Computed values

r²SCAN+D4 run on BaCa4Te3Se2 (space group Cm, #8) finished: volume = 31.7 Å³ per atom
PET-OMat-S (machine-learned potential) run on AuCu2GaS4 (space group I-42m, #121), +1% biaxial strain in the (001) plane finished: volume = 19.6 Å³ per atom
r²SCAN run on Ni3Pd2Cu (space group P-3m1, #164), at 3 GPa finished: volume = 12.3 Å³ per atom
PET-OMAD-S+D3(BJ) (machine-learned potential) run on CTe2 (space group Pbcn, #60) finished: volume = 24.7 Å³ per atom
MACE-MPA-0 (machine-learned potential) run on CoCu4In3 (space group P3m1, #156) finished: volume = 17.1 Å³ per atom
PBEsol run on WNi2Si3 (space group Pmc2_1, #26) finished: volume = 12.7 Å³ per atom
PET-MAD-S 1.6+D3(BJ) (machine-learned potential) run on BaLaBS4 (space group C2/m, #12) finished: volume = 24.1 Å³ per atom
HSE06 run on In5SiS4 (space group I4/m, #87) (remark: doubtful: this method may have relaxed the cell to another structure than the given one) finished: volume = 22.4 Å³ per atom
PBEsol run on HfPtNi4 (space group F-43m, #216) finished: volume = 12.4 Å³ per atom
HSE06 run on ScPd2Ga4 (space group R-3m, #166), -2% uniaxial strain along [11-20] finished: volume = 16.7 Å³ per atom
r²SCAN run on Y7In2Se3 (space group C2/m, #12), +3% biaxial strain in the (001) plane finished: volume = 28.1 Å³ per atom
PBEsol run on MgAgCl3 (space group P21/m) finished: volume = 23.0 Å³ per atom